Calculations on C7H10O5 (space group P1) with r²SCAN+rVV10 yield a length of lattice vector b of 5.330 angstrom, a crystal density of 1.591 g/cm3 and a mean NN distance of 1.118 angstrom.
With r²SCAN+D3(BJ), we obtain for C42H24N16Te2 (space group #2) (remark: doubtful: two programs disagree under rVV10) a length of lattice vector b of 11.43 angstrom and a lattice constant c of 12.79 angstrom.
Calculations on C3H5N5 (space group #14) with r²SCAN+D3(BJ) yield a length of lattice vector b of 6.735 angstrom, a crystal density of 1.622 g/cm3, a mean NN distance of 1.166 angstrom, a lattice angle β of the conventional cell of 111.2 deg, a shortest H nearest-neighbour distance of 1.025 angstrom and a distance from hydrogen to the furthest atom in its first coordination sphere of 1.091 angstrom.
Calculations on CuAg8 (space group #12) (biaxially strained by +4.5% in the (100) plane) with r2SCAN meta-GGA yield a length of lattice vector b of 2.992 angstrom, a lattice constant c of 12.39 angstrom, a crystal density of 9.745 g/cm3, a mean NN distance of 2.780 angstrom and a strain perpendicular to the (100) plane of -3.788 %.